Simulation summary

compound	system	functional	remark	result
amorphous InGaZnO4 of low density (5.24 g/cm³)	O atom (of those within 4 Å) whose 1s level changes most at an O vacancy holding one H (charge -1; with two electrons trapped on metals)	LAK ΔSCF on r²SCAN geometries	not checked against measurements; a learned potential made the glass; some sites may ionize in a larger cell; some sites include a lasting rearrangement of the glass; most sites are probably less stable than at charge +1	1-sigma scatter of the oxygen 1s core-electron binding energy shift (ΔCEBE) across 24 sites 0.41 eV
amorphous In2O3	O atom (of those within 4 Å) whose 1s level changes most at an O vacancy (charge +2)	r²SCAN ΔSCF	not checked against measurements; a learned potential made the glass; some sites aren't minima in HSE06; some sites include a lasting rearrangement of the glass	1-sigma scatter of the oxygen 1s core-electron binding energy shift (ΔCEBE) across 16 sites 0.42 eV
amorphous phase of In-Ga-Zn-O with 1:1:4 cation stoichiometry	O atom (of those within 4 Å) whose 1s level changes most at interstitial H (charge -1)	HSE06 ΔSCF on r²SCAN geometries	not checked against measurements; a learned potential made the glass; some sites include a lasting rearrangement of the glass; most sites probably have a lower form	1-sigma scatter of the oxygen 1s core-electron binding energy shift (ΔCEBE) across 16 sites 0.56 eV
amorphous ternary oxide containing gallium and zinc in a mole ratio of 5 to 1	O atom (of those within 4 Å) whose 1s level changes most at an O vacancy holding one H (charge -1; with two electrons trapped on metals)	LAK ΔSCF on r²SCAN geometries	not checked against measurements; a learned potential made the glass; most sites are probably less stable than at charge +1	1-sigma scatter of the oxygen 1s core-electron binding energy shift (ΔCEBE) across 6 sites 0.56 eV
amorphous ternary oxide containing indium and zinc in a mole ratio of 1 to 1	O atom (of those within 4 Å) whose 1s level changes most at an O vacancy holding one H (charge -1; with two electrons trapped on metals)	HSE06 ΔSCF on r²SCAN geometries	not checked against measurements; a learned potential made the glass; most sites may ionize in a larger cell; some sites aren't minima in HSE06; most sites are probably less stable than at charge +1	1-sigma scatter of the oxygen 1s core-electron binding energy shift (ΔCEBE) across 5 sites 0.71 eV
amorphous phase of In-Ga-Zn-O with 1:1:2 cation stoichiometry	O atom (of those within 4 Å) whose 1s level changes most at an O vacancy holding one H (charge +1)	r²SCAN ΔSCF	not checked against measurements; a learned potential made the glass; some sites include a lasting rearrangement of the glass	1-sigma scatter of the oxygen 1s core-electron binding energy shift (ΔCEBE) across 17 sites 0.43 eV
amorphous phase of In-Ga-Zn-O with 2:3:1 cation stoichiometry	O atom (of those within 4 Å) whose 1s level changes most at interstitial H (charge -1)	r²SCAN ΔSCF	not checked against measurements; a learned potential made the glass; some sites include a lasting rearrangement of the glass; most sites probably have a lower form	1-sigma scatter of the oxygen 1s core-electron binding energy shift (ΔCEBE) across 8 sites 0.44 eV
amorphous phase of In-Ga-Zn-O with 10:1:1 cation stoichiometry	O atom (of those within 4 Å) whose 1s level changes most at interstitial H (charge -1)	LAK ΔSCF on r²SCAN geometries	not checked against measurements; a learned potential made the glass; some sites include a lasting rearrangement of the glass; most sites probably have a lower form	1-sigma scatter of the oxygen 1s core-electron binding energy shift (ΔCEBE) across 15 sites 0.48 eV
amorphous ternary oxide containing gallium and zinc in a mole ratio of 1 to 2	O atom (of those within 4 Å) whose 1s level changes most at an O vacancy (charge +2)	HSE06 ΔSCF on r²SCAN geometries	not checked against measurements; a learned potential made the glass; most sites include a lasting rearrangement of the glass	1-sigma scatter of the oxygen 1s core-electron binding energy shift (ΔCEBE) across 7 sites 0.45 eV
amorphous Ga2O3	O atom (of those within 4 Å) whose 1s level changes most at interstitial H (charge -1)	LAK ΔSCF on r²SCAN geometries	not checked against measurements; a learned potential made the glass; some sites aren't minima in HSE06; some sites include a lasting rearrangement of the glass; most sites probably have a lower form	1-sigma scatter of the oxygen 1s core-electron binding energy shift (ΔCEBE) across 16 sites 0.55 eV
amorphous ternary oxide containing indium and zinc in a mole ratio of 1 to 5	hydroxyl's O at interstitial H (charge -1; with two electrons trapped on metals)	LAK ΔSCF on r²SCAN geometries	a learned potential made the glass; most sites may ionize in a larger cell; some sites include a lasting rearrangement of the glass; most sites are probably less stable than at charge +1	1-sigma scatter of the oxygen 1s core-electron binding energy shift (ΔCEBE) across 8 sites 0.45 eV
amorphous In-Zn oxide (In:Zn = 1:3)	O atom (of those within 4 Å) whose 1s level changes most at an O vacancy (charge +2)	HSE06 ΔSCF on r²SCAN geometries	not checked against measurements; a learned potential made the glass; some sites include a lasting rearrangement of the glass	1-sigma scatter of the oxygen 1s core-electron binding energy shift (ΔCEBE) across 16 sites 0.41 eV
amorphous ternary oxide containing gallium and zinc in a mole ratio of 2 to 1	O atom (of those within 4 Å) whose 1s level changes most at an O vacancy (charge +2)	r²SCAN ΔSCF	not checked against measurements; a learned potential made the glass; some sites include a lasting rearrangement of the glass	1-sigma scatter of the oxygen 1s core-electron binding energy shift (ΔCEBE) across 6 sites 0.37 eV
amorphous ternary oxide containing indium and gallium in a mole ratio of 1 to 2	O atom (of those within 4 Å) whose 1s level changes most at interstitial H (charge -1)	r²SCAN ΔSCF	not checked against measurements; a learned potential made the glass; some sites include a lasting rearrangement of the glass; most sites probably have a lower form	1-sigma scatter of the oxygen 1s core-electron binding energy shift (ΔCEBE) across 8 sites 0.55 eV
amorphous In-Ga oxide (In:Ga = 2:1)	O atom (of those within 4 Å) whose 1s level changes most at an O vacancy (charge +2)	r²SCAN ΔSCF	not checked against measurements; a learned potential made the glass; some sites aren't minima in HSE06; some sites include a lasting rearrangement of the glass	1-sigma scatter of the oxygen 1s core-electron binding energy shift (ΔCEBE) across 7 sites 0.37 eV
amorphous ternary oxide containing indium and gallium in a mole ratio of 1 to 5	O atom (of those within 4 Å) whose 1s level changes most at interstitial H (charge -1)	r²SCAN ΔSCF	not checked against measurements; a learned potential made the glass; some sites include a lasting rearrangement of the glass; most sites probably have a lower form	1-sigma scatter of the oxygen 1s core-electron binding energy shift (ΔCEBE) across 8 sites 0.38 eV
amorphous ternary oxide containing indium and gallium in a mole ratio of 1 to 1	hydroxyl's O at an O vacancy holding two H (charge +2)	HSE06 ΔSCF on r²SCAN geometries	a learned potential made the glass; some sites aren't minima in HSE06	1-sigma scatter of the oxygen 1s core-electron binding energy shift (ΔCEBE) across 4 sites 0.13 eV
amorphous phase of In-Ga-Zn-O with 2:1:1 cation stoichiometry	O atom (of those within 4 Å) whose 1s level changes most at an O vacancy holding one H (charge -1; with two electrons trapped on metals)	HSE06 ΔSCF on r²SCAN geometries	not checked against measurements; a learned potential made the glass; most sites may ionize in a larger cell; some sites aren't minima in HSE06; some sites include a lasting rearrangement of the glass; most sites are probably less stable than at charge +1	1-sigma scatter of the oxygen 1s core-electron binding energy shift (ΔCEBE) across 17 sites 0.51 eV
amorphous phase of In-Ga-Zn-O with 4:1:1 cation stoichiometry	hydroxyl's O at an O vacancy holding two H (charge +2)	HSE06 ΔSCF on r²SCAN geometries	a learned potential made the glass; some sites include a lasting rearrangement of the glass	1-sigma scatter of the oxygen 1s core-electron binding energy shift (ΔCEBE) across 4 sites 0.25 eV
amorphous phase of In-Ga-Zn-O with 3:1:1 cation stoichiometry	O atom (of those within 4 Å) whose 1s level changes most at an O vacancy (charge +2)	LAK ΔSCF on r²SCAN geometries	not checked against measurements; a learned potential made the glass; some sites aren't minima in HSE06; some sites include a lasting rearrangement of the glass	1-sigma scatter of the oxygen 1s core-electron binding energy shift (ΔCEBE) across 16 sites 0.39 eV
amorphous phase of In-Ga-Zn-O with 1:3:6 cation stoichiometry	O atom (of those within 4 Å) whose 1s level changes most at an O vacancy (charge +2)	HSE06 ΔSCF on r²SCAN geometries	not checked against measurements; a learned potential made the glass; some sites aren't minima in HSE06; some sites include a lasting rearrangement of the glass	1-sigma scatter of the oxygen 1s core-electron binding energy shift (ΔCEBE) across 17 sites 0.49 eV
amorphous In-Ga-Zn oxide (In:Ga:Zn = 4:2:3)	hydroxyl's O at an O vacancy holding two H (charge +2)	r²SCAN ΔSCF	a learned potential made the glass	1-sigma scatter of the oxygen 1s core-electron binding energy shift (ΔCEBE) across 6 sites 0.33 eV
amorphous In-Ga-Zn oxide (In:Ga:Zn = 2:1:2)	O atom (of those within 4 Å) whose 1s level changes most at an O vacancy (charge +2)	r²SCAN ΔSCF	not checked against measurements; a learned potential made the glass; some sites include a lasting rearrangement of the glass	1-sigma scatter of the oxygen 1s core-electron binding energy shift (ΔCEBE) across 16 sites 0.50 eV
amorphous ternary oxide containing indium and zinc in a mole ratio of 5 to 1	hydroxyl's O at interstitial H (charge +1)	LAK ΔSCF on r²SCAN geometries	a learned potential made the glass	1-sigma scatter of the oxygen 1s core-electron binding energy shift (ΔCEBE) across 8 sites 0.34 eV